Simulation summary

Within HSE06 hybrid DFT, B on Si's site next to C on Si's site in α-quartz SiO2 (space group P3221) (charge 0, spin 1/2, about C1 symmetry, nucleus: O with 2 Si at 1.60 to 1.62 Å, 2.55 Å from the atom with the most spin) is found to have a ¹⁷O A-tensor eigenvalue of smallest magnitude of -12.0 MHz, a ¹⁷O A-tensor eigenvalue of intermediate magnitude of -12.4 MHz, a largest-magnitude principal value of the ¹⁷O hyperfine tensor of -26.5 MHz and an A_iso^core(¹⁷O) of 3.33 MHz.
Within HSE06 hybrid DFT, interstitial Ta in monoclinic HfO2 (space group P21/c) (charge +2, spin 1/2, about C1 symmetry, nucleus: O with 1 Ta at 2.12 Å and 4 Hf at 2.13 to 2.44 Å, 2.12 Å from the atom with the most spin) is found to have a ¹⁷O A-tensor eigenvalue of smallest magnitude of -3.44 MHz, a ¹⁷O A-tensor eigenvalue of intermediate magnitude of -4.07 MHz, a largest-magnitude principal value of the ¹⁷O hyperfine tensor of -11.9 MHz and an A_iso^core(¹⁷O) of 1.63 MHz.